Calculations on Mg2V3O6 (C2/m) with DFT-HSE06 yield a calculated smallest direct gap of 1.33 eV. With DFT-PBE, we obtain for Li2Ca2C3O9 (Cm, No. 8) a calculated VBM–CBM gap of 4.95 eV. With DFT-r2SCAN, we obtain for VCoGe (Pnma) (no spin) a crystallographic density D_x of 8.03 g/cm^3, an E_coh per atom of 4.66 eV atom⁻¹ and a density of states at the Fermi level of 0.35 per eV per atom. Calculations on RhSbS (P213) with G0W0 with spin-orbit coupling yield a calculated VBM–CBM gap of 1.48 eV.